orthorhombic VWO₄ (space group Cmmm), (110)-oriented surface, top layer a half-occupied layer of V, then O by r2SCAN meta-GGA → mean in-plane tensile surface stress -2.6 N/m
orthorhombic Pt₃B (space group Imm2), (010)-oriented surface, top layer Pt, then PtB by r2SCAN meta-GGA → mean in-plane tensile surface stress 2.3 N/m
monoclinic Sr₂PtSbO₆ (space group C2/m), (100)-oriented surface, top layer Sr, then O by r2SCAN meta-GGA (remark: The ionisation energy lies outside the usual range, so it may be wrong) → mean in-plane tensile surface stress -0.8 N/m
orthorhombic MnCoGe, (101)-oriented surface, top layer Ge, then Mn by r2SCAN meta-GGA → mean in-plane tensile surface stress 0.0 N/m